Computed values

formula, system, theory, remark, result
adsorbate-free Cu (111) facet, "I atom (bonded to C, and to 3 Cu of the surface) of intact adsorbed CF3I, coverage 1.14 × 10¹⁴ cm⁻²", r²SCAN on r²SCAN+rVV10 geometries, -, "Bader charge of I (ground state) 0.06 e; Bader charge of I (with the core hole, counting its charge) 0.21 e; adsorbate's gain of Bader electrons with the core hole (which overstates the charge transfer) 0.90"
hydroxyl-covered monoclinic HfO2(-111) with OH densities of 2.3 nm⁻² (terminal) and 2.3 nm⁻² (bridging), "I atom (bonded to Si; one of 2 alike) of intact adsorbed SiI4, coverage 0.76 × 10¹⁴ cm⁻²", r²SCAN on r²SCAN+rVV10 geometries, "partly dissociated, with a bond stretched by over 18%; at best metastable, as a reacted form is lower", "Bader charge of I (ground state) -0.41 e; Bader charge of I (with the core hole, counting its charge) 0.12 e; adsorbate's gain of Bader electrons with the core hole (which overstates the charge transfer) 0.15; range of the initial-state I 3d5/2 shifts over the like atoms (highest less lowest) 0.12 eV"